Calculated properties

[rev-vdW-DF2] MoO₂Cl₂ adsorbed on Mo(110) already carrying 14.3 Al adatoms per square nanometre, slab cell with a surface area of 1.12 nm² (remark: it may split as it lands): minimum adsorbate–surface Mo–Al distance = 2.49 Å, minimum adsorbate–surface Cl–Al distance = 2.40 Å, minimum adsorbate–surface O–Al distance = 1.81 Å, longest Mo–Cl bond in the adsorbed species = 2.53 Å, longest Mo–O bond in the adsorbed species = 2.08 Å